{"compound": "w-AlN", "system": "Zr-Si pair (Zr_Al–Si_Al), charge +1, spin 1/2, about C1 symmetry, nucleus: N with 1 Si at 1.73 Å, 2 Al at 1.91 to 1.92 Å and 1 Zr at 2.16 Å, 2.16 Å from the atom with the most spin", "method": "DD-PBE0 on HSE06 geometries", "isotropic hyperfine parameter A_iso of ¹⁴N [MHz]": 2.46, "¹⁴N dipolar HFCC A_dip (A∥ = A_iso + 2A_dip) [MHz]": 1.38, "e²Qq/h (¹⁴N) [MHz]": -1.10, "Voronoi atomic spin population ρ [electrons]": 0.050}